First-principles data

crystal; symmetry; theory; remark; electron mass in the heaviest direction [mₑ]; hole mass in the heaviest direction [mₑ]
hexagonal Ar3Hg; P63/mmc; r2SCAN+D3; or more; 50; 50